Calculated properties

Formula & Space group & Case & Theory & Remark & Defect formation energy at mid-gap [eV] \\
\hline
Cu2CdSiSe4 & Pmn21 & Cd vacancy, in the growth that favours it most & r2SCAN with HSE06 band edges & further charges may be stable & 0.75 \\
Cd2SnSiAs4 & I-4 & C on As's site, in the growth that favours it most & r2SCAN+rVV10 with HSE06 band edges & - & 2.76 \\
Sc3GaTe6 & Cmc21 & Co on Sc's site, site 8b at 0.18 0.4 0.11, in the growth that favours it most & r2SCAN+rVV10 with HSE06 band edges & - & 0.80 \\
BaIn2O4 & P21/m, #11 & In on the Ba site, optimal growth conditions for forming the defect & r2SCAN with HSE06 band edges & further charges may be stable & 1.13 \\